{"formula": "CaCl2-type CaBr2", "sg": "Pnnm", "xc": "r²SCAN+rVV10", "vibrational free energy at 50 K [meV/atom]": 21, "vibrational free energy at 100 K [meV/atom]": 13, "vibrational free energy at 200 K [meV/atom]": -15, "vibrational free energy at 298 K [meV/atom]": -55, "vibrational free energy at 600 K [meV/atom]": -221, "vibrational free energy at 1000 K [meV/atom]": -502}
{"formula": "C8H18Cl4Si2", "sg": "P-1, #2", "xc": "r²SCAN+rVV10", "vibrational free energy at 50 K [meV/atom]": 214, "vibrational free energy at 100 K [meV/atom]": 212, "vibrational free energy at 200 K [meV/atom]": 205, "vibrational free energy at 298 K [meV/atom]": 193, "vibrational free energy at 600 K [meV/atom]": 138, "vibrational free energy at 1000 K [meV/atom]": 27}
{"formula": "Cu2MgSiS4", "sg": "Pmn21", "xc": "r²SCAN", "vibrational free energy at 50 K [meV/atom]": 45, "vibrational free energy at 100 K [meV/atom]": 42, "vibrational free energy at 200 K [meV/atom]": 28, "vibrational free energy at 298 K [meV/atom]": 4, "vibrational free energy at 600 K [meV/atom]": -109, "vibrational free energy at 1000 K [meV/atom]": -316}
{"formula": "Cu2 Fe2 O5 Se2 Sr3", "sg": "I4/mmm, #139", "xc": "r²SCAN", "vibrational free energy at 50 K [meV/atom]": 42, "vibrational free energy at 100 K [meV/atom]": 39, "vibrational free energy at 200 K [meV/atom]": 22, "vibrational free energy at 298 K [meV/atom]": -4, "vibrational free energy at 600 K [meV/atom]": -125, "vibrational free energy at 1000 K [meV/atom]": -344}
{"formula": "Fe1 N2", "sg": "Pnnm, #58", "xc": "r²SCAN", "vibrational free energy at 50 K [meV/atom]": 93, "vibrational free energy at 100 K [meV/atom]": 93, "vibrational free energy at 200 K [meV/atom]": 89, "vibrational free energy at 298 K [meV/atom]": 80, "vibrational free energy at 600 K [meV/atom]": 20, "vibrational free energy at 1000 K [meV/atom]": -111}
{"formula": "O3 V1 Zn1", "sg": "P-1, #2", "xc": "r²SCAN+U", "vibrational free energy at 50 K [meV/atom]": 69, "vibrational free energy at 100 K [meV/atom]": 68, "vibrational free energy at 200 K [meV/atom]": 59, "vibrational free energy at 298 K [meV/atom]": 44, "vibrational free energy at 600 K [meV/atom]": -38, "vibrational free energy at 1000 K [meV/atom]": -203}
{"formula": "Ca3 Mo1 N4", "sg": "Pmn21, #31", "xc": "r²SCAN", "vibrational free energy at 50 K [meV/atom]": 67, "vibrational free energy at 100 K [meV/atom]": 66, "vibrational free energy at 200 K [meV/atom]": 57, "vibrational free energy at 298 K [meV/atom]": 41, "vibrational free energy at 600 K [meV/atom]": -45, "vibrational free energy at 1000 K [meV/atom]": -213}
{"formula": "Mn2 Se4 Ti1", "sg": "Cm, #8", "xc": "r²SCAN", "vibrational free energy at 50 K [meV/atom]": 26, "vibrational free energy at 100 K [meV/atom]": 21, "vibrational free energy at 200 K [meV/atom]": 0.0, "vibrational free energy at 298 K [meV/atom]": -33, "vibrational free energy at 600 K [meV/atom]": -178, "vibrational free energy at 1000 K [meV/atom]": -430}
{"formula": "Ba3 O4 Zn1", "sg": "R-3c, #167", "xc": "r²SCAN", "vibrational free energy at 50 K [meV/atom]": 38, "vibrational free energy at 100 K [meV/atom]": 34, "vibrational free energy at 200 K [meV/atom]": 16, "vibrational free energy at 298 K [meV/atom]": -13, "vibrational free energy at 600 K [meV/atom]": -141, "vibrational free energy at 1000 K [meV/atom]": -369}